Calculated properties

Formula, Symmetry, System, Theory, Remark, Result
Cu4Ag2NiCo, "Pm, no. 6", -, r²SCAN, -, V/N 12.9 Å³/atom
Ni3Fe, Pmmn, "(100) surface, 4.1 Å film", GGA-PBE, -, N(E) within ~0.2 eV of EF 1.293 states/eV per atom; spin polarisation in the vicinity of the Fermi level -69.10 %; maximum local spin moment 2.968 Bohr magnetons
ordered W0.5Mo0.5N, "P3m1, no. 156", -, r²SCAN, "doubtful: the average over energy may be far from the value at the Fermi level itself, and can even change the other way", N(E) within ~0.4 eV of EF 0.654 states/eV per atom
1T-TiSe2, -, "Bi replacing Se (Bi_Se), 1 in 18", PBE+D3(BJ), -, N(E) within ~0.4 eV of EF 0.429 states/eV per atom